Simulation summary

- Ba2HfPdO6 (space group Fm-3m): PBEsol+DMFT maximum dynamically screened moment of a d shell in the paramagnetic state 0.036 Bohr magnetons, instantaneous d-shell moment (maximum over sites) 1.103 Bohr magnetons